Computed values

Compound & Space group & Case & Functional & Remark & Result \\
\hline
Y4BiSb3 & Cmmm & pressurized to 1 GPa & r2SCAN & - & density of electronic states g(E) within roughly 0.2 eV on either side of the Fermi level 0.113 states/eV per atom \\
ZrAu3 & Pmmn & - & LDA & - & density of electronic states g(E) within roughly 0.2 eV on either side of the Fermi level 0.509 states/eV per atom \\
Mg2TaPt4Si3 & P-4m2 & - & HSE06 & doubtful & density of electronic states g(E) within roughly 0.2 eV on either side of the Fermi level 0.255 states/eV per atom \\
orthorhombic nickel diselenide & - & - & r2SCAN & - & density of electronic states g(E) within roughly 0.2 eV on either side of the Fermi level 0.595 states/eV per atom \\
PtIr3Ge2 & P-6m2 & - & N12 & - & density of electronic states g(E) within roughly 0.2 eV on either side of the Fermi level 0.413 states/eV per atom \\
TmAuGe & P63mc & - & PBEsol+SOC & - & density of electronic states g(E) within roughly 0.2 eV on either side of the Fermi level 3.053 states/eV per atom; maximum atom-resolved spin moment 1.240 μB; magnitude of the largest atomic orbital magnetic moment 2.364 μB \\
La4PdAg3 & Pmm2 & biaxial ε∥ = -1.5%, (001) plane & HSE06 & - & density of electronic states g(E) within roughly 0.2 eV on either side of the Fermi level 0.751 states/eV per atom; E_strained − E_unstrained 1.946 meV/atom; ⟨σ∥⟩ (tension positive) -0.668 GPa \\
CaAs & P6_3/mmc & initially NiAs-type & LDA & - & density of electronic states g(E) within roughly 0.2 eV on either side of the Fermi level 0.682 states/eV per atom; mean Fermi speed 5.072 10⁵ m/s; energy difference ΔE with respect to the P-62m phase 296.7 meV/atom \\
Hf6SnBi2 & P-62m & under uniaxial strain of +3% in the [0001] direction, other dimensions fixed & r²SCAN+D3(BJ) & - & density of electronic states g(E) within roughly 0.2 eV on either side of the Fermi level 0.358 states/eV per atom \\
La4Ag3Au & P4/mmm & at 1 GPa & r2SCAN & - & density of electronic states g(E) within roughly 0.2 eV on either side of the Fermi level 0.890 states/eV per atom \\
Y3IrZn2 & P4/mmm & - & MS-B86bl & - & density of electronic states g(E) within roughly 0.2 eV on either side of the Fermi level 0.669 states/eV per atom \\
NiInSn & R3m & - & r2SCAN & - & density of electronic states g(E) within roughly 0.2 eV on either side of the Fermi level 0.561 states/eV per atom; mean Fermi speed 6.525 10⁵ m/s \\
Hf3InP & Cmcm & under uniaxial strain of +0.8% in the [010] direction & PBEsol & - & density of electronic states g(E) within roughly 0.2 eV on either side of the Fermi level 0.690 states/eV per atom; E_strained − E_unstrained 0.208 meV/atom; uniaxial stress (+ tensile, − compressive) 0.528 GPa \\
TaNiGe & P-62m & - & LDA & - & density of electronic states g(E) within roughly 0.2 eV on either side of the Fermi level 0.736 states/eV per atom; energy difference ΔE with respect to the Pnma phase 84.87 meV/atom \\
CaTl2As2 & P6_3/mmc & - & HSE06 & - & density of electronic states g(E) within roughly 0.2 eV on either side of the Fermi level 0.040 states/eV per atom \\
PtTe & P63/mmc & - & r2SCAN & - & density of electronic states g(E) within roughly 0.2 eV on either side of the Fermi level 0.523 states/eV per atom; mean Fermi speed 6.752 10⁵ m/s \\